When GaAl2As3 (Imm2) is calculated with DFT (r2SCAN), the volume is 22.8 Å³ per atom.
We ran DFT (PBE) on a substitutional germanium impurity at the silicon site (Ge_Si) (site 1 of 3) in HfZrCu2Si4 (P4mm, #99) (1 in every 16 substituted) (remark: doubtful) and found that its density of states within about 0.4 eV of the Fermi level is 0.351 states/eV per atom.
We ran PET-MAD-S 1.6+D3(BJ) (machine-learned potential) on a 2D slab of Bi4Te3S3 and found that its energy of mixing from Bi2Te3 and Bi2S3 as such sheets is 37.41 meV/atom.
When Al6N5P (Cm) is calculated with DFT (r2SCAN), the lattice constant a is 11.90 Å, the lattice constant b is 3.217 Å and the lattice constant c is 7.632 Å.
When B substituting for Si in α-cristobalite SiO2 (P41212) (25% B) is calculated with PBE+D3, the net spin moment of the cell is 1 μB and the largest spin moment on one atom is 0.141 μB.
Experiment gives the (110) surface of InP (F-43m) an ionisation energy of 5.69 eV ((110) face, photothreshold). When the (110) surface of zinc-blende InP (F-43m) (8.3 Å film) is calculated with DFT (PBE), the ionization energy is 5.22 eV.
We ran DFT (LDA) on the (11-20) surface of AlCu (R-3m, #166) (8.3 Å thick film) (remark: doubtful: it includes the strain energy of another functional's geometry) and found that its surface energy is 1.60 J/m².
When a neutral Fe vacancy in FeTi (Pm-3m) (32-atom cell) is calculated with DFT (PBEsol), the density of states within about 0.4 eV of the Fermi level is 0.433 states/eV per atom.